Simulation summary

Within r2SCAN, an O atom (bonded to 1 In, 1 Ga and 1 Zn; 2.87 Å from the defect) at interstitial H (charge +1; as a hydroxyl; nearest metals In at 2.4 Å, Zn at 2.5 Å, Zn at 2.6 Å, In at 2.6 Å and Ga at 2.7 Å) in InGaZnO4 (amorphous) (remark: such values missed their lab check; a learned potential made the glass) is found to have a ¹⁷O quadrupolar coupling constant C_Q of 5.37 MHz and an EFG tensor asymmetry of 0.11. An O atom (bonded to 3 In at 2.08 to 2.12 Å) in amorphous indium gallium zinc oxide with an atomic ratio of In:Ga:Zn = 2:1:1 (defect-free, quenched sample 5) was studied in LAK on r2SCAN geometries (remark: such values missed their lab check; a learned potential made the glass), where its ¹⁷O quadrupolar coupling constant C_Q equals 5.17 MHz. An O atom (bonded to 1 In and 3 Zn; to 1 In and 2 Zn without the defect; 3.75 Å from the defect) at interstitial H (charge +1; as a hydroxyl; nearest metals Zn at 2.4 Å, In at 2.5 Å, Ga at 2.6 Å, Ga at 2.9 Å and In at 2.9 Å) in amorphous indium gallium zinc oxide with an atomic ratio of In:Ga:Zn = 3:1:2 was studied in HSE06 on r2SCAN geometries (remark: such values missed their lab check; a learned potential made the glass; includes a lasting rearrangement of the glass), where its ¹⁷O quadrupolar coupling constant C_Q equals 3.86 MHz.